* InAl4N4As (I-4): HSE06 average electron effective mass 0.24 m_e
* MnPd3Ga2 (P4/mmm): r2SCAN computed band-gap energy 0.00 eV
* SrMg5In2 (Immm), neutral magnesium-on-indium antisite defect (Mg_In), supercell size: 24 atoms: mBEEF density of electronic states g(E) within roughly 0.4 eV on either side of the Fermi level 0.392 states/eV per atom
* AlIn2Se3 (P1): GW (G₀W₀@r²SCAN) computed band-gap energy 2.15 eV
* Ag14SnGe (Amm2), neutral Ag vacancy (site 4 of 7), 32-atom cell, from the pure elements: MACE-MPA-0 (machine-learned potential) formation energy 0.71 eV
* Ti2TaNbC4 (I4/mmm): r2SCAN density of electronic states g(E) within roughly 0.4 eV on either side of the Fermi level 0.284 states/eV per atom
* Y2PtSi (P2_1/m), (001) surface plane, 14.6 Å slab: HSEsol+SOC computed band-gap energy 0.00 eV
* Ti4Nb3N7 (C2/m), neutral vacancy on the niobium sublattice (V_Nb) (site 2 of 2), supercell size: 42 atoms: vdW-DF-cx density of electronic states g(E) within roughly 0.4 eV on either side of the Fermi level 0.361 states/eV per atom
* Zr3PtCu2Al3 (P-62m), (10-10) surface, 17.0 Å film: PBEsol work function φ 3.41 eV
* TaIr2RuSi2 (I4mm): PBEsol polycrystalline shear modulus in the Voigt-Reuss-Hill approximation 140.9 GPa, Young's modulus E in the Hill approximation 363.8 GPa, highest Γ-point phonon frequency of the simulation cell 457.2 cm^-1, energy of mixing ΔE_mix (reference states: TaRu3Si2 and TaIr3Si2, both in space group P4/mmm) -87.89 meV/atom, polycrystalline Poisson's ratio ν (Hill average) 0.291, speed of sound (longitudinal, polycrystalline) 5.699 km/s
* Pt2In3 (P-3m1), gallium dopant on a platinum site (Ga_Pt), 1/12 substitution: r2SCAN unit-cell edge length a 4.602 angstrom, lattice parameter c 5.548 angstrom, average bond length at the dopant site (11 nearest neighbors) 2.935 angstrom, volume change per atom 1.155 %
* scandium vanadate (P2/c), (010) surface plane, 10.4 Å slab: PBEsol E_surf 0.25 J m-2
* CaCd3O4 (P4/mmm), antimony dopant on a cadmium site (Sb_Cd) (site 2 of 2), doped with 8.33% antimony: r2SCAN unit-cell edge length a 3.393 angstrom, lattice parameter c 9.466 angstrom, average bond length at the dopant site (6 nearest neighbors) 2.343 angstrom, volume change per atom 2.134 %
* Cd3Zn3SSe5 (P3m1), neutral vacancy on the selenium sublattice (V_Se) (site 3 of 5), supercell size: 36 atoms: GW (G₀W₀@r²SCAN) computed HOMO-LUMO gap 1.933 eV
* galena (lead sulfide), magnesium dopant on a lead site (Mg_Pb), doped with 12.5% magnesium: HSE06 unit-cell edge length a 5.888 angstrom, average bond length at the dopant site (6 nearest neighbors) 2.794 angstrom, volume change per atom -3.984 %
* Ruddlesden-Popper Ba2ZrO4 (I4/mmm), V substituting for Zr, 1 in 5: HISS (remark: doubtful) computed widest gap in the density of states around EF 4.487 eV
* TaPd2 (Immm), Pb substituting for Ta, 1 in 9: r²SCAN+SOC (remark: doubtful: it includes the strain energy of another functional's geometry) ΔE_sub 1.56 eV
* CaVB4 (P6/mmm), neutral vacancy on the calcium sublattice (v_Ca), 24-site supercell, all Δμ = 0 relative to the elemental phases: HSE06 (remark: doubtful: it includes the strain energy of another functional's geometry) formation energy 0.92 eV
* ScPdGa5 (P4/mmm): PBEsol density of electronic states g(E) within roughly 0.4 eV on either side of the Fermi level 0.340 states/eV per atom
* La3Cu4P4 (Immm), neutral vacancy on the copper sublattice (V_Cu) (4-fold site), 33-site supercell, all Δμ = 0 relative to the elemental phases: MACE-MPA-0 (machine-learned potential) (remark: doubtful: it relaxed to a cell whose proportions differ from the given one's by over 8%) formation energy 0.26 eV
* BaLa2O4 (Cmcm), neutral barium self-interstitial (Ba_i), 28-site supercell, all Δμ = 0 relative to the elemental phases: r2SCAN formation energy 5.23 eV
* Ba6HfO8 (Fm-3m), strontium dopant on a barium site (Sr_Ba), 1/12 substitution: PET-OMat-S (machine-learned potential) ΔE_sub -0.34 eV
* Sn2Ge3SiN8 (R3m): TASK computed widest gap in the density of states around EF 2.647 eV, computed HOMO-LUMO gap 2.647 eV
* IrCu3 (P6_3/mmc), (10-10) surface plane, 9.0 Å slab: r²SCAN+D3(BJ) E_surf 2.01 J m-2